DFT results

compound & space group & case & theory & result \\
\hline
La4O5 & P-3m1 & - & r²SCAN+rVV10 & V/N 19.3 Å³/atom \\
YThCrCoSi4(016) surface & No. 59 & - & r²SCAN & surface energy per unit area 1.56 J/m^2 \\
NiTiMoO6 & No. 60 & - & r²SCAN & formation enthalpy -2.33 eV per atom \\
MnFe3B3 & No. 62 & j: 0.68, double counting: fixed, bands: pbesol, kelvin: 600 & PBEsol+DMFT at 600 K with J = 0.68 eV and a fixed double counting, paramagnetic & DMFT spectral gap in the paramagnetic state 0.0 eV; largest long-time local moment (z component, paramagnetic DMFT) 1.66 μB; maximum instantaneous local moment along a single axis (DMFT) 2.44 μB \\
TaPt3 & Pm-3m & - & r²SCAN & compression modulus 283 GPa \\
CoMn2S3 & No. 9 & - & r²SCAN+rVV10 & formation enthalpy -0.88 eV per atom \\
InGaSe & Cmcm & - & r²SCAN+rVV10 & density 5.85 g cm⁻³; decomposition energy ΔEd (compound minus competing phases) 138 meV atom⁻¹; E_coh 3.11 eV per atom; DOS at the Fermi level 0.23 per eV per atom \\
Ta3N5(023) surface & No. 63 & - & r²SCAN & surface energy per unit area 1.29 J/m^2 \\
CaAlSn5 & No. 12 & - & r²SCAN & net magnetic moment μ 0.00 μB per atom \\
ZrMo2O6 & No. 162 & - & r²SCAN & density 6.03 g cm⁻³; decomposition energy ΔEd (compound minus competing phases) 151 meV atom⁻¹; E_coh 6.28 eV per atom; DOS at the Fermi level 0.07 per eV per atom \\
IrSbTe3 & No. 7 & NM calculation & r²SCAN+rVV10 & V/N 26.8 Å³/atom \\
NbSbS3 & Pnma & (101) surface & r²SCAN+rVV10 & surface energy per unit area 0.44 J/m^2 \\
YNiCoO4 & No. 11 & - & r²SCAN+U & density 5.87 g cm⁻³; decomposition energy ΔEd (compound minus competing phases) 68 meV atom⁻¹; DOS at the Fermi level 0.10 per eV per atom \\
Zr2Mo3Si4 & No. 62 & - & r²SCAN & density 6.89 g cm⁻³; decomposition energy ΔEd (compound minus competing phases) -65 meV atom⁻¹; E_coh 5.94 eV per atom; DOS at the Fermi level 0.52 per eV per atom \\
MnF4 & No. 64 & - & r²SCAN+U & compression modulus 32 GPa \\
Ta4Nb2C5 & No. 12 & - & r²SCAN+DMFT at 600 K with a fixed double counting & smaller of the magnetic-ion shares of the valence and conduction band edge states in DMFT, taken as 0 when no gap exists or a wide band sets it 0.00 % \\